Calculated properties

| compound | case | functional | remark | result |
|---|---|---|---|---|
| adsorption system BHOC(CF3)(CHC(CF3)(O)) on iridium (111) | - | rev-vdW-DF2 | some starts fell apart, so it may be short-lived | d_max(C-C) within the adsorbate 1.54 Å; longest C-F bond length in the adsorbate 1.36 Å |
| amorphous In-Zn oxide (In:Zn = 2:1) | Zn atom (bonded to 4 O at 1.98 to 2.05 Å), defect-free, quenched sample 2 | r2SCAN meta-GGA | such values missed their lab check; a learned potential made the glass | ⁶⁷Zn quadrupolar coupling constant C_Q -15.0 MHz; quadrupolar asymmetry parameter η_Q 0.69 |
| reaction SiH2OC(CH3)(CHC(CH3)(O))* → SiHOC(CH3)(CHC(CH3)(O))* + H* on Sc/Si-terminated ScSi(010) (axes c < a < b) | - | r2SCAN+rVV10//rev-vdW-DF2 | not checked against measurements; the program warned about an electronic state | ΔE_r (each adsorbed species calculated separately) -0.32 eV |
| a-SiO2 slab with 4.1 surface OH per nm² | reaction OH* + aniline → NHPh* + H2O, supercell area of 1.45 nm² | r2SCAN+rVV10 | this method missed its lab check on barriers; one patch of a glass that a learned potential made; the slab has a lower form | energy barrier with respect to the adsorbed state 1.80 eV; TS energy relative to separated reactants 0.67 eV |
| clean Ru(0001) vs. amorphous SiO2 with 4.1 OH/nm² | initial uptake of bis(2,4-dimethylpentadienyl)ruthenium after the inhibitor aniline (100 Pa; a layer with a one-molecule gap in each cell wherever it stays), at 10 Pa precursor | transition-state theory on optB88-vdW//r2SCAN+rVV10 (no better than guessing on published processes) | r2SCAN+rVV10 missed its lab check on sticking probabilities; first steps on ideal surfaces, not a film's selectivity; one patch of a glass that a learned potential made; the limits are for a further step that takes 1 s or no time; the slab has a lower form; this approach missed its lab check on selectivity; uptake on Ru(0001) may be too high; uptake on SiO2 is rough | minimum log10 ratio of the uptake rate on Ru(0001) to that on SiO2 at 150 °C 0.0; orders of magnitude by which uptake on Ru(0001) is faster than on SiO2 at 150 °C, upper limit 6.0 |
| β-Ga2O3 | complex formed by a nitrogen-on-oxygen substitution and an oxygen vacancy (NO–VO), charge -1, on the O site with 3 Ga at 1.84 to 1.94 Å and the O site with 4 Ga at 1.87 to 2.07 Å, atom: O with 4 Ga at 1.85 to 2.14 Å, 2.7 Å from the defect | r2SCAN meta-GGA | - | QTAIM atomic charge of O in the ground state -1.31 e; Bader charge difference Δq of O (defective minus pristine crystal) 0.00 e |
| unsupported (001) nanosheet comprising 6 cationic layers of m-HfO2 (P21/c) | +3% equibiaxial strain, adsorbate-free | r2SCAN+rVV10 | not checked against measurements | average metal–oxygen bond distance for surface O bonded to 2 cations 2.04 Å; mean Bader charge q_B of μ_2-O at the surface -1.29 e; average metal–oxygen bond distance for surface O bonded to 3 cations 2.09 Å; mean Bader charge q_B of μ_3-O at the surface -1.31 e |
| N on O's site in amorphous In-Zn oxide (In:Zn = 1:3) | at an O site originally bonded to Zn at 1.98 Å, Zn at 2.03 Å, Zn at 2.04 Å, In at 2.06 Å | HSE06 hybrid DFT | a learned potential made the glass; not checked against measurements, and a related check on crystals missed; a single hole may be bound too weakly; one site in one model | correlation energy U including structural relaxation -0.17 eV |